First-principles data

r2SCAN+rVV10 run on GeSi4C4Sn [I-4, no. 82], neutral missing silicon atom, 40-atom cell, from the pure elements finished: formation energy = 3.89 eV
PET-OMat-S (machine-learned potential) run on Al3RuHf2 [R-3m, no. 166], neutral aluminum antisite on the hafnium site, 24-atom cell, from the pure elements finished: formation energy = 0.77 eV
hybrid DFT (HSE06) run on AlGa5As3Sb3 [Cm, no. 8], neutral fluorine in an interstitial position, 36-atom cell, from the pure elements (remark: doubtful: it includes the strain energy of another functional's geometry) finished: formation energy = -2.27 eV
MACE-MPA-0+D3(BJ) (machine-learned potential) run on NpNa5O6 [C2/m, no. 12], neutral neptunium antisite on the sodium site (site 2 of 3), 36-atom cell, from the pure elements finished: formation energy = -3.65 eV
DFT-PBEsol run on HfSnO4 [Cmmm], neutral O interstitial, 48-atom cell, from the pure elements finished: formation energy = 1.65 eV
OFR2 run on Y3Mg8Ca [P3m1, no. 156], neutral missing yttrium atom (next to 3 Ca, 12 Mg and 1 Y), 36-atom cell, from the pure elements (remark: doubtful: it includes the strain energy of another functional's geometry) finished: formation energy = 1.55 eV
MACE-MPA-0+D3(BJ) (machine-learned potential) run on NbTa2SbO10 [Cm, no. 8], neutral missing oxygen atom (site 5 of 8), 28-atom cell, from the pure elements finished: formation energy = 2.32 eV
DFT-PBEsol run on Mo4Hf2CN5 [C2, no. 5], neutral missing molybdenum atom (site 2 of 2), 36-atom cell, from the pure elements finished: formation energy = 1.73 eV
DFT (r2SCAN) run on Cu4FeLa4BaO13 [P4/m, no. 83], neutral copper antisite on the lanthanum site, 46-atom cell, from the pure elements (remark: doubtful) finished: formation energy = 9.03 eV
DFT (LDA) run on TiHfGe2O8 [Imm2, no. 44], neutral hydrogen in an interstitial position, 24-atom cell, from the pure elements (remark: doubtful: it includes the strain energy of another functional's geometry) finished: formation energy = 0.10 eV
hybrid DFT (HSE06) run on Al6AgNiTi4 [Imm2, no. 44], neutral silver antisite on the titanium site (next to 8 Al, 2 Ni and 2 Ti), 24-atom cell, from the pure elements (remark: doubtful: it includes the strain energy of another functional's geometry) finished: formation energy = 1.87 eV
DFT (r2SCAN) run on Al2VTi4C3 [R3m, no. 160], neutral missing titanium atom (site 3 of 4), 40-atom cell, from the pure elements finished: formation energy = 4.70 eV